| compound | symmetry | system | functional | remark | result |
|---|---|---|---|---|---|
| MgMnRu4Ga2 | P4/mmm | - | PBEsol | - | lowest q = 0 optical phonon frequency ν_opt (minus sign if imaginary) 71.81 cm-1 |
| Y2Ga4ScAlN8 | Amm2 | -2% uniaxial strain along [001] | r2SCAN | - | mean atomic volume 13 Å³/atom |
| Y5O | R-3m | - | r²SCAN+D3(BJ)-ATM | - | heat of formation -1.0 eV/atom |
| BaZnO2 | P3_121 | ε_biax = -2.4% in the (10-10) plane, all other strains zero | PBEsol | doubtful | hole eff. mass (directional harmonic avg.) 3.270 m_0 |
| PbO | F-43m | - | RPA@r²SCAN | - | energy difference ΔE with respect to the P4/nmm phase 301.6 meV per atom |
| Cs2RbNbOF5 | I4mm | (100) plane strained biaxially by -1% | r2SCAN | - | density of states within about 0.2 eV of the Fermi energy 0.551 states/eV per atom; ΔE vs. the undeformed cell 1.014 meV per atom; mean in-plane stress (negative in compression) -0.592 GPa |
| BaHfSb2O8 | C2/m | (001) plane strained biaxially by +1.5% | HSE06 | - | electron band mass 0.48 m_0 |
| Pd5Ag2As | I4/mmm | - | PET-MAD-S 1.6 (machine-learned potential) | doubtful: it relaxed to a cell whose proportions differ from the given one's by over 8% | c44 65.34 GPa; VRH Poisson's ratio 0.373; longitudinal wave velocity of the polycrystalline aggregate 4.131 km s⁻¹; aggregate shear-wave velocity VS 1.858 km s⁻¹; θD from elastic constants 250.3 K |
| FeRhIr4 | Amm2 | - | PBEsol | - | density of states within about 0.2 eV of the Fermi energy 1.111 states/eV per atom; degree of spin polarisation around EF 19.36 %; largest atomic spin magnetic moment 2.354 μB |
| Ta3NbFe4Co4Ga4 | P-43m | (111) plane strained biaxially by +1.5% | PBEsol | - | unit cell dimension a 5.898 angstrom; density 11.12 g/cm³; average distance from each atom to its closest neighbor 2.507 angstrom; d_min(Ga–first shell) 2.502 angstrom; d_max from Ga to its first coordination shell 2.573 angstrom; out-of-plane strain ε⊥ for the (111) orientation -1.061 % |
| Cu2CdSiS3Te | Cm | - | PBEsol | - | heat of formation -0.4 eV/atom |
| C4H12F4O2S2Sn2 | P-1 | 4.5 GPa | r²SCAN+rVV10 | - | calculated band gap Eg 4.2 eV |
| scrutinyite (PbO2) | - | +1.6% [001] uniaxial strain | optPBE-vdW | - | ΔE vs. the undeformed cell 1.021 meV per atom; longitudinal stress in uniaxial tension (+) or compression (−) 1.653 GPa |
| NaSrRhF6 | P312 | (0001) plane strained biaxially by +1.6% | PBEsol | - | ΔE vs. the undeformed cell 1.398 meV per atom; mean in-plane stress (negative in compression) 0.948 GPa |
| RhMn3Ag2 | Amm2 | - | r2SCAN | not the ground state | total magnetic moment per atom 2.2 μB/atom |
| Mn2IrRu2PtAl2 | P-4m2 | - | PBEsol | - | total magnetic moment per atom 0.9 μB/atom |